DFT results

- MgHgS2 (space group #156), Hg-on-S antisite, site 1a at 0 0 0.63: r2SCAN with HSE06 band edges E_ZPL (hole capture, initial charge 0) 1.12 eV, reorganisation energy λ for hole capture by a centre of charge 0 0.48 eV, average phonon energy ⟨ħω⟩ for hole trapping at a defect of charge 0 19 meV, classical barrier ΔE_b for non-radiative hole capture in the 0 charge state 0.22 eV, vertical emission energy for radiative hole capture by the 0 state 0.64 eV, photoluminescence linewidth at 300 K for recombination of a valence-band hole with the defect in charge state 0 0.38 eV
- Mn5Si3-type Zr5Si3 (space group #193), (10-10) face, ZrSi-terminated, with Zr beneath and, on the other side, Zr-terminated, with Zr and Si beneath: DFT-r2SCAN averaged surface energy E_surf 2.16 J/m², average isotropic surface stress (positive = tensile) 1.2 N/m
- Hf6CO (space group #163), single tellurium impurity atom: DFT-r2SCAN (remark: it replaces Hf) dissolution energy at saturation 3.41 eV, volume difference relative to the pure host 1.5 Å³ per solute atom
- BaGaAlSe4 (space group P4/nbm), (100) surface, ending in 2 Se over BaGaAl: r2SCAN+rVV10 mean of the two principal surface stresses (tension positive) 0.5 N/m
- Ag4HgGe2S7 (space group #9), F incorporated on the S sublattice, site 4a at 0.39 0.19 0.61, in the growth that favours it most: r2SCAN with HSE06 band edges energy of defect formation with the Fermi level at the gap centre 0.41 eV
- layered monoclinic GeSe2, Se vacancy, site 4e at 0.17 0.02 0.19, in the growth that favours it most: r2SCAN+rVV10 with HSE06 band edges (remark: further charges may be stable) formation energy (charge +2, Fermi level at VBM) 0.38 eV, formation energy (charge +1, Fermi level at VBM) 1.22 eV, formation energy (charge 0, Fermi level at VBM) 0.98 eV, formation energy (charge -1, Fermi level at VBM) 2.80 eV, formation energy (charge -2, Fermi level at VBM) 4.78 eV
- SrCo(AsO4)(OH) (space group #19), (001) face, CoH-terminated, with 3 O beneath: r2SCAN+U surface energy per unit area 0.88 J/m²
- MgGeTe2 (space group R-3m): r2SCAN+rVV10 with HSE06 band edges p-type limit of E_F − E_V -0.08 eV, E_C − E_F at the n-type dopability limit 0.73 eV
- ZB GaAs, O incorporated on the As sublattice complexed with Si incorporated on the Ga sublattice: DFT-r2SCAN (remark: the host may rearrange around O_As(-1)) binding energy E_b for (O_{As}–Si_{Ga}) (q = 0) formed from O_{As} (q = -1) + Si_{Ga} (q = +1) (positive = bound) 0.89 eV
- monoclinic ZrO2 (space group #14), Zr vacancy complexed with H at an interstitial site: DFT-HSE06 (remark: the host may rearrange around v_Zr–H_i(0)) (0/3−) level relative to the valence band maximum 1.77 eV, (0/3−) level's depth below the conduction band minimum 3.43 eV
- Mg3NiO4 (space group #221), (310) face, MgNiO2-terminated, with Mg2O2 beneath, from the bulk band edges: r2SCAN+U ionization potential 5.54 eV
- NiAs-type MgTe, interstitial Mg: DFT-HSE06 (remark: further charges may be stable) (2+/+) level relative to the valence band maximum 1.46 eV, (2+/+) level's depth below the conduction band minimum 0.05 eV, (+/0) level relative to the valence band maximum 1.50 eV, donor ionization energy (+/0) 0.01 eV
- MoSeS (space group P-3m1), S on Se's site, in the growth that favours it most: r2SCAN+rVV10 with HSE06 band edges formation energy (charge 0, Fermi level at VBM) -0.04 eV
- Y3Ga5O12 (space group #230), (110) face, terminated by a half-occupied layer of Ga, with O beneath, from the bulk band edges: DFT-HSE06 ionization potential 7.95 eV
- rock-salt LaP (space group #225), H at an interstitial site: r2SCAN+rVV10 with HSE06 band edges (+/0) level relative to the valence band maximum 0.12 eV, donor ionization energy (+/0) 0.00 eV
- La6SCl8 (space group #148): r2SCAN+rVV10 E_exf 14.2 meV/Å², energy cost per atom of exfoliating a layer 42 meV/atom, monolayer DOS at E_F 0.48 per eV per atom, Φ_monolayer 3.83 eV, monolayer thickness excluding van der Waals radii 6.61 Å
- Ba3YIr2O9 (space group #194), neutral Ba vacancy, site 2b at 0 0 0.25, Ba-rich: DFT-r2SCAN formation energy of the unrelaxed defect 7.61 eV, change in total magnetization 3.5 μ_B
- NbOCl2 (space group #5): r2SCAN+rVV10 monolayer thickness excluding van der Waals radii 3.90 Å, centre-to-centre layer separation in the crystal 6.21 Å, closest atomic contact between neighboring layers 3.50 Å
- chalcopyrite BeSnP2, H at an interstitial site, in the growth that favours it most: r2SCAN with HSE06 band edges energy of defect formation with the Fermi level at the gap centre 1.75 eV
- hexagonal Al4SiC4, C-on-Si antisite: r2SCAN with HSE06 band edges (+/0) level relative to the valence band maximum 0.42 eV, donor ionization energy (+/0) 1.51 eV
- SrCaMo2O8 (space group I-4m2), (101) surface, ending in O over MoO and 2 O, from the bulk band edges: DFT-r2SCAN EA 5.09 eV
- Mg2Mn(PO4)2 (space group P21/c), Mg migration by the vacancy mechanism, charge: 2, path: the easiest: r2SCAN+U on a learned potential's paths E_mig 2.03 eV
- BaFeIrP2 (space group #139), random substitutional alloy: DFT-r2SCAN mean absolute spin magnetic moment within Fe atomic spheres 1.59 μ_B
- MgInAlF6 (space group #149), (0001) face, terminated by a half-occupied layer of In, with 3 F beneath, from the bulk band edges: DFT-HSE06 EA 1.63 eV
- C4H6MnO6 (space group #19), (001) face, terminated by H (out of H3O2), with H2O2 (out of H3O2) and MnO beneath, from the bulk band edges: r2SCAN+U+rVV10 ionization potential 5.47 eV
- olivine Mn2GeS4, (010) face, S-terminated, with Mn beneath, from the bulk band edges: DFT-HSE06 ionization potential 6.24 eV
- In2Se3 (space group #44), Zn incorporated on the In sublattice: DFT-HSE06 (remark: further charges may be stable) acceptor ionization energy (0/−) 0.37 eV, (0/−) level's depth below the conduction band minimum 0.76 eV
- Ho2CoIn8 (space group P4/mmm), (001) surface, ending in HoIn over 2 In: DFT-r2SCAN vacuum work function 3.73 eV
- Yb(H2PO2)3 (space group C2/m), (100) surface, ending in H over 2 H, H and P, from the bulk band edges: DFT-HSE06 EA 2.35 eV
- Ag2ScInO4 (space group #164), In vacancy: r2SCAN with HSE06 band edges (remark: further charges may be stable) (2−/3−) level relative to the valence band maximum 1.30 eV, (2−/3−) level's depth below the conduction band minimum 0.88 eV
- diopside (CaMgSi2O6) (space group C2/c), Pr on Ca's site, in the growth that favours it most: r2SCAN with HSE06 band edges energy of defect formation with the Fermi level at the gap centre -0.49 eV
- BaMg4Zn (space group #51), (100) face, Mg-terminated, with Mg and BaMgZn beneath and, on the other side, Mg-terminated, with BaMgZn beneath: DFT-r2SCAN averaged surface energy E_surf 0.77 J/m², average isotropic surface stress (positive = tensile) 0.1 N/m